[PBEsol ΔSCF on r2SCAN+rVV10 geometries] clean (1̄11)-oriented monoclinic ZrO₂ surface, surface Zr atom (bonded to 6 O and 2 H, and to B of the adsorbate; 1.3 Å below the adsorbate-free surface's top heavy atom) beside reacted B2H6 (rearranged), at a coverage of 0.75/nm² (remark: its lab check passed, but had no case like this; other products may be lower; less sure for a transition metal in a compound): Zr 3d5/2 binding energy shift relative to the substrate peak = 0.04 eV
[r2SCAN+rVV10] one-third dissociated H₂S monolayer on zinc-blende ZnS(110) (one molecule per surface Zn, fragments SH and H), band of the S-H stretch of SH bonded to three Zn (2 modes per cell), 1.2 nm² supercell (remark: not checked against measurements): IR band intensity per simulation cell (electric field along the surface normal) = 5.1 km/mol
[r2SCAN ΔSCF on r2SCAN+rVV10 geometries] amorphous HfO₂ with a surface OH density of 6.7 nm⁻², O atom (bonded to C, and to Hf of the surface) of intact adsorbed HCOOH, at a coverage of 0.84/nm² (remark: its lab check passed, but had no case like this; one small patch, and a learned potential made the glass; at best metastable, as a reacted form is lower): initial-state contribution to the substrate-referenced oxygen 1s binding-energy shift = 1.86 eV
[HISS + transition-state theory with r2SCAN prefactors] oxygen vacancy (V_O) in amorphous indium zinc oxide with In:Zn = 1:5, number of atoms: 150, sample index: 5 (remark: a learned potential made the glass; not checked against measurements; the highest saddle's energy is only estimated): log10 D (cm²/s) at 100 °C, q = +2 = -21.2, log10 D (cm²/s) at 200 °C, q = +2 = -16.9, log10 D (cm²/s) at 300 °C, q = +2 = -14.1, log10 D (cm²/s) at 400 °C, q = +2 = -12.1
[B3LYP-D4/C-PCM] the first transition state in the aqueous cleavage of the Y-O bond of YCl2(H2O)-OY(OH)2(H2O) (a cluster model of Y2O3) by F⁻, 3 further explicit waters, etchant at 1 mol/L, a path on which the metal first binds the new group; at this point: Y-F forms: r(Y–O_leaving) = 2.258 Å, magnitude of the imaginary wavenumber = 106 cm-1, incipient Y–F bond length = 2.857 Å, ∠(incoming group···central atom–leaving group) = 76 degrees
[RPBE//rev-vdW-DF2] CH₃NC(CH₃)NCH₂O/Cu(111) (remark: the same calculation in rev-vdW-DF2 missed its lab check): formation energy (gas-phase reference states: CH₄, NH₃, H₂O, H₂) = 6.95 eV
[optB88-vdW//rev-vdW-DF2] BH3 adsorbed on Rh(111) (remark: the same calculation in rev-vdW-DF2 missed its lab check): adsorption energy (negative values indicate binding) = -2.44 eV
[r2SCAN+rVV10 with HSE06 band edges] 2H-tungsten(IV) selenide, tungsten-site cadmium (CdW): zero-phonon line (ZPL) for electron capture at q = 0 = 1.06 eV, relaxation energy for electron capture in charge state 0 = 0.05 eV, full width at half maximum of the emission band at 300 K for electron capture at charge 0 = 0.13 eV
[HSE06-D3//r2SCAN+rVV10] AlI3 adsorbed on hydroxylated α-Al2O3(0001), with 15.3 bridging OH per nm², coverage 0.73 per nm², intact (remark: not checked against measurements; counts from the monomer, though the vapour can be largely dimers): E_ads (negative for stable adsorption) = -3.44 eV
[optB88-vdW//rev-vdW-DF2] decomposition of CH₃CHCH* into CH₃CCH* and H* over the Mo/Si-terminated (110) facet of MoSi₂ in its tetragonal phase (remark: not checked against measurements): reaction energy with each species adsorbed separately = -0.38 eV
[LAK ΔSCF on r2SCAN geometries] a-InGaZnO₄ (cooling rate 3 K/ps), Zn atom (neighbours O at 1.92, 2.13 and 2.14 Å; H at 1.64 Å; nearest metal In at 2.95 Å; 1.64 Å from the defect) at an O vacancy holding one H (charge +1; as H on metal; the missing O was bonded to 1 In, 1 Ga and 2 Zn; nearest metals Zn at 1.8 Å, In at 2.2 Å, Zn at 2.3 Å, Zn at 3.0 Å and Ga at 3.1 Å) (remark: not checked against measurements; a learned potential made the glass; without the cell's charged background, about 0.2 eV higher per unit of positive charge): ΔEB(Zn 2p) with respect to the pristine-film Zn average = 0.31 eV
[rev-vdW-DF2] the reaction Ni(iPr-amd)* → Ni(CH3CH(CH3)NC(CH3)NC(CH3)CH3)* + H* on Ni-terminated δ-Ni2Si(100) (axes b < a < c), iPr-amd: N,N'-diisopropylacetamidinate (remark: this method missed its lab check): forward barrier Ea,fwd, referenced to the adsorbed reactant = 0.62 eV